{"formula": "α-GaN", "case": "O on the N site next to a vacant Ga site, charge 0, spin 1, about Cs symmetry, nucleus: Ga with 4 N at 1.93 to 1.94 Å, 1.93 Å from the atom with the most spin, mean of 2 alike", "xc": "HSE06 hybrid DFT", "remark": "the ground state is unsure; the isotropic part lacks core polarization", "Fermi contact term for ⁶⁹Ga [MHz]": -48.4, "dipolar hyperfine coupling T(⁶⁹Ga) (A∥ = A_iso + 2T) [MHz]": 1.88}